Simulation summary

Within r2SCAN, a neutral Si-on-V antisite in V2CSi (space group P63/mmc) (32-atom cell) is found to have a density of states N(E) averaged over approximately EF ± 0.4 eV of 0.559 states/eV per atom.
UOS (100) (space group P4/nmm, no. 129) (thickness t = 3.7 Å) was studied in r2SCAN (remark: doubtful: it includes the strain energy of another functional's geometry), where its γ_surf equals 0.48 J m-2.
Within r2SCAN, NiZrGe (11-20) (space group P6_3mc, no. 186) (thickness t = 6.1 Å) is found to have a density of states N(E) averaged over approximately EF ± 0.2 eV of 1.054 states/eV per atom.
Within r2SCAN, an As dopant on a S site (As_{S}) (site 3 of 8) in WNbS4 (space group R3m, no. 160) (1-in-24 replacement) (remark: doubtful: it includes the strain energy of another functional's geometry) is found to have a ΔE_sub of 2.32 eV.
Within optB88-vdW, Al2TiSr3O9 (space group P-3m1, no. 164) is found to have a density of states N(E) averaged over approximately EF ± 0.4 eV of 0.568 states/eV per atom.
YLaSeS (11-20) (space group R3m, no. 160) (thickness t = 4.0 Å) was studied in PBEsol, where its density of states N(E) averaged over approximately EF ± 0.2 eV equals 0.999 states/eV per atom.
Within PBEsol, Pt4Nb3HfGe4 (space group Pm, no. 6) is found to have an E_f of -0.69 eV per atom.
CuV9 (010) (space group Cmmm, no. 65) (thickness t = 5.9 Å) was studied in HSE06, where its computed bandgap energy equals 0.00 eV.
Within PBEsol, the (001) surface of Tl2RuCl2Br4 (space group C2/m) (5.8 Å film) is found to have a computed bandgap energy of 0.00 eV.
Within r2SCAN, a neutral Pt vacancy defect (Vac_{Pt}) in Pt3RhSb8 (space group R-3, no. 148) (vs. pure elements, 24 atoms/cell) is found to have a formation enthalpy of 3.59 eV.
Within HSEsol, a (001)-oriented film of RhIr2 (roughly 11 Å in thickness, outermost Rh sites occupied by Co) is found to have a density of states N(E) averaged over approximately EF ± 0.2 eV of 0.789 states/eV per atom, an electron spin polarization in an energy window around EF of 1.37 % and a largest single-site spin moment (m_max) of 2.289 μ_B.
Within r2SCAN, the (100) surface of BaMnN3 (space group Cmcm) (8.3 Å film) is found to have a density of states N(E) averaged over approximately EF ± 0.2 eV of 0.414 states/eV per atom.
A Hg dopant on a Ga site (Hg_{Ga}) in GaZnCoRh (space group F-43m, no. 216) (1-in-8 replacement) was studied in PBEsol (remark: doubtful), where its ΔE_sub equals 2.14 eV.
Within HSE06, CuHf2Ge (010) (space group P2_1/m, no. 11) (thickness t = 5.6 Å) (remark: doubtful: it includes the strain energy of another functional's geometry) is found to have a γ_surf of 1.98 J m-2.
NbTaLa2O8 (space group Cm, no. 8) was studied in MACE-MPA-0+D3(BJ) (machine-learned potential), where its E_f equals -3.37 eV per atom.
Within HSE06, Tl4HgS2 (100) (space group P-1, no. 2) (thickness t = 3.9 Å) is found to have a computed bandgap energy of 2.01 eV.
Within LDA, 211 MAX phase AlTa2C is found to have a density of states N(E) averaged over approximately EF ± 0.4 eV of 0.316 states/eV per atom.
InGeTe3 (space group R-3, no. 148) was studied in HSE06+D3, where its lattice constant a equals 7.119 Å, its c-axis length equals 21.87 Å, its density equals 5.919 g/cm^3, its nearest-neighbor distance averaged over all atoms equals 2.624 Å and its average interlayer spacing equals 7.290 Å. Measurements on it find a = 7.086, c = 21.206 Å (single crystal).
A Hf dopant on a Nb site (Hf_{Nb}) in Cu2Nb (space group P6/mmm, no. 191) (1-in-12 replacement) was studied in r²SCAN+rVV10, where its ΔE_sub equals -0.50 eV.
An I dopant on a Se site (I_{Se}) (site 5 of 5) in Sn3Zr2S5Se5 (space group P3m1, no. 156) (1-in-15 replacement) was studied in r²SCAN+D3(BJ), where its lattice constant a equals 3.746 Å, its c-axis length equals 30.49 Å, its average distance from the impurity site to the 3 nearest atoms equals 3.012 Å and its change in average atomic volume equals 0.950 %.
Within r²SCAN+SOC, TaTiMg (110) (space group P4/nmm, no. 129) (thickness t = 6.9 Å) is found to have a density of states N(E) averaged over approximately EF ± 0.2 eV of 1.163 states/eV per atom.
Sn4Cu2Ni (0001) (space group R-3m, no. 166) (thickness t = 8.8 Å) was studied in LDA, where its vacuum work function equals 4.09 eV.
Within PBEsol, MoTi (100) (space group Pmmn, no. 59) (thickness t = 11.1 Å) is found to have a vacuum work function of 4.50 eV.
ZnCoRuTa (110) (space group F-43m, no. 216) (thickness t = 16.9 Å) was studied in HSE06, where its vacuum work function equals 4.50 eV.